Simulation summary

Sb(SeO3)F3 in R-3m, (0001) surface by r2SCAN+rVV10 → surface energy γ 0.08 J/m²